{"formula": "m-Hf0.5Zr0.5O2 (001) slab in vacuum (P21/c, 8 cation layers)", "case": "Hf and Zr in alternate planes, bare", "xc": "r²SCAN+rVV10", "remark": "not checked against measurements", "mean bond length of O bound to 2 cations (at the face with the higher vacuum level) [Å]": 2.04, "mean Bader charge of O bound to 2 cations (at the face with the higher vacuum level) [e]": -1.28, "mean bond length of O bound to 3 cations (at the face with the higher vacuum level) [Å]": 2.05, "mean Bader charge of O bound to 3 cations (at the face with the higher vacuum level) [e]": -1.28, "mean bond length of O bound to 4 cations (at the face with the higher vacuum level) [Å]": 2.24, "mean Bader charge of O bound to 4 cations (at the face with the higher vacuum level) [e]": -1.37}
{"formula": "a free-standing (100) film of 8 cation layers cut from cubic (Fm-3m) ZrO2", "case": "bare, held to its symmetry", "xc": "r²SCAN+rVV10", "remark": "not checked against measurements; keeps its phase only while its symmetry is held", "mean bond length of O bound to 2 cations (at the surface) [Å]": 1.96, "mean Bader charge of O bound to 2 cations (at the surface) [e]": -1.20, "mean bond length of O bound to 4 cations (at the surface) [Å]": 2.26, "mean Bader charge of O bound to 4 cations (at the surface) [e]": -1.40}
{"formula": "a free-standing (010) film of 4 cation layers cut from monoclinic (P21/c) HfO2", "case": "bare", "xc": "r²SCAN+rVV10", "remark": "not checked against measurements; it may have no barrier to the lower form; only metastable", "mean bond length of O bound to 2 cations (at the surface) [Å]": 2.00, "mean Bader charge of O bound to 2 cations (at the surface) [e]": -1.26, "mean bond length of O bound to 3 cations (at the surface) [Å]": 2.13, "mean Bader charge of O bound to 3 cations (at the surface) [e]": -1.31, "mean bond length of O bound to 4 cations (at the surface) [Å]": 2.22, "mean Bader charge of O bound to 4 cations (at the surface) [e]": -1.35}